First-principles data

[rVV10] Hf2SnTe6 (C2/m): volume = 33 Å³/atom
[rev-vdW-DF2] TiPtSe2Te2 (Cm), on the lattice of ZrPtSe2Te2: density of states within about 0.2 eV of the Fermi level = 0.240 states/eV per atom